{"compound": "monoclinic SSeSn", "space_group": "Cm, monoclinic", "system": "two-dimensional (2D) nanosheet, 2 layers", "method": "DFT-HSE06", "calculated smallest direct gap [eV]": 1.580}
{"compound": "Sr2GaTaO6", "space_group": "I4/m", "system": "(100) surface, 11.1 Å film", "method": "HSE03", "calculated smallest direct gap [eV]": 4.491}
{"compound": "vacancy-ordered double perovskite Br6Cs2Sn(1 1 1) slab", "space_group": "Fm-3m, cubic", "system": "12.5 Å film", "method": "HSE06@PBE", "calculated smallest direct gap [eV]": 2.706}
{"compound": "rhombohedral CsFLaN", "space_group": "R3m, rhombohedral", "method": "PBE0@PBE", "calculated smallest direct gap [eV]": 3.263}
{"compound": "orthorhombic AlClO", "space_group": "Pmmn, orthorhombic", "system": "two-dimensional (2D) nanosheet, 3 layers", "method": "HSE06@PBE", "calculated smallest direct gap [eV]": 7.588}
{"compound": "orthorhombic ordered Si0.5Ge0.5(0 1 0) slab", "space_group": "Imm2, orthorhombic", "system": "6.5 Å film, hydrogen-capped", "method": "SCAN", "calculated smallest direct gap [eV]": 1.360}
{"compound": "Sr3As4", "space_group": "Fdd2", "system": "(010) surface, 4.4 Å film", "method": "HSE06@PBE", "calculated smallest direct gap [eV]": 1.761}
{"compound": "orthorhombic ORb(1 0 0) slab", "space_group": "Immm, orthorhombic", "system": "12.5 Å film", "method": "HSE06@PBE", "calculated smallest direct gap [eV]": 2.440}